First-principles data

interstitial oxygen in amorphous InGaZnO4, at a site where it rests at charge 0 as a peroxide ion, with O bonded to Ga at 1.98 Å, Zn at 2.23 Å, In at 2.25 Å, and O bonded to Ga at 1.97 Å, Zn at 2.43 Å
functional: HISS
remark: a learned potential made the glass; not checked against measurements, and a related check on crystals missed; a single hole may be bound too weakly; one site in one model
effective U parameter (correlation energy): -0.33 eV